DFT results

We ran r2SCAN50 on orthorhombic CsKNiCl5 (No. 44) (remark: doubtful: the cell and its end members may not have kept one structure) and found that its E_mix (ref. K2NiCl5 and Cs2NiCl5, both I4mm) is 9.302 meV/atom.